Computed values

LiPd<sub>6</sub>Pt (space group Fm-3m) | DFT-r2SCAN | average Bader volume per Li atom: 3.2 Å³ | average Bader volume per Pd atom: 16.2 Å³ | average Bader volume per Pt atom: 16.7 Å³
Y<sub>6</sub>PTe<sub>3</sub>S<sub>2</sub> (space group C2/m) | r2SCAN+rVV10 | average Bader volume per Y atom: 16.2 Å³ | average Bader volume per P atom: 31.0 Å³ | average Bader volume per Te atom: 38.9 Å³ | average Bader volume per S atom: 28.0 Å³
In(SH)Se (space group Cmc21) | r2SCAN+rVV10 | average Bader volume per In atom: 17.3 Å³ | average Bader volume per H atom: 5.8 Å³ | average Bader volume per Se atom: 33.0 Å³ | average Bader volume per S atom: 28.1 Å³
ScMnPt<sub>2</sub> (space group Pmmm) | DFT-r2SCAN | average Bader volume per Sc atom: 9.6 Å³ | average Bader volume per Mn atom: 11.0 Å³ | average Bader volume per Pt atom: 22.3 Å³
KLiPaS<sub>3</sub> (space group Cmcm) | DFT-r2SCAN | average Bader volume per K atom: 22.3 Å³ | average Bader volume per Li atom: 3.4 Å³ | average Bader volume per Pa atom: 20.5 Å³ | average Bader volume per S atom: 34.9 Å³
Ca2MgPt4Ga3 (space group P-4m2) | DFT-r2SCAN | average Bader volume per Ca atom: 13.6 Å³ | average Bader volume per Mg atom: 5.8 Å³ | average Bader volume per Pt atom: 27.1 Å³ | average Bader volume per Ga atom: 15.6 Å³
Ni3(O2)4 (space group R-3) | r2SCAN+U | average Bader volume per Ni atom: 8.2 Å³ | average Bader volume per O atom: 9.9 Å³
BaLa<sub>3</sub>Ag<sub>4</sub> (space group P4/mmm) | DFT-r2SCAN | average Bader volume per Ba atom: 27.7 Å³ | average Bader volume per La atom: 25.6 Å³ | average Bader volume per Ag atom: 31.9 Å³
Gd<sub>2</sub>YMg<sub>3</sub>Rh<sub>2</sub>Cu (space group Amm2) | DFT-r2SCAN | average Bader volume per Gd atom: 19.6 Å³ | average Bader volume per Y atom: 17.0 Å³ | average Bader volume per Mg atom: 8.1 Å³ | average Bader volume per Rh atom: 35.3 Å³ | average Bader volume per Cu atom: 37.1 Å³
Ca<sub>8</sub>Ag<sub>2</sub>Sn (space group C2/m) | DFT-r2SCAN | average Bader volume per Ca atom: 20.8 Å³ | average Bader volume per Ag atom: 62.6 Å³ | average Bader volume per Sn atom: 71.3 Å³
LaFeCuSi2 (space group I-4m2) | DFT-r2SCAN | average Bader volume per La atom: 20.6 Å³ | average Bader volume per Fe atom: 14.0 Å³ | average Bader volume per Cu atom: 14.3 Å³ | average Bader volume per Si atom: 18.4 Å³
La<sub>3</sub>CSb (space group Cmcm) | r2SCAN+rVV10 | average Bader volume per La atom: 26.0 Å³ | average Bader volume per C atom: 20.5 Å³ | average Bader volume per Sb atom: 40.7 Å³
YPd<sub>9</sub>Ga<sub>2</sub> (space group P4/mmm) | DFT-r2SCAN | average Bader volume per Y atom: 13.0 Å³ | average Bader volume per Pd atom: 16.6 Å³ | average Bader volume per Ga atom: 12.1 Å³
Ba<sub>2</sub>Cu<sub>2</sub>AmNbO<sub>8</sub> (space group P4/mmm) | r2SCAN+U | average Bader volume per Ba atom: 21.9 Å³ | average Bader volume per Cu atom: 10.0 Å³ | average Bader volume per Am atom: 16.2 Å³ | average Bader volume per Nb atom: 8.6 Å³ | average Bader volume per O atom: 12.3 Å³
Y<sub>2</sub>ScRhAl<sub>3</sub>Si<sub>2</sub> (space group Amm2) | DFT-r2SCAN | average Bader volume per Y atom: 15.2 Å³ | average Bader volume per Sc atom: 11.7 Å³ | average Bader volume per Rh atom: 32.6 Å³ | average Bader volume per Al atom: 10.8 Å³ | average Bader volume per Si atom: 29.7 Å³
CuGa3As2Te2 (space group P-4m2) | r2SCAN+rVV10 | average Bader volume per Cu atom: 16.3 Å³ | average Bader volume per Ga atom: 17.3 Å³ | average Bader volume per As atom: 29.3 Å³ | average Bader volume per Te atom: 35.1 Å³